Computed values

DFT (PBEsol) predicts that Sb$_{2}$GaP$_{2}$As [Immm] (under 10 GPa) has a calculated bandgap of 0.00 eV.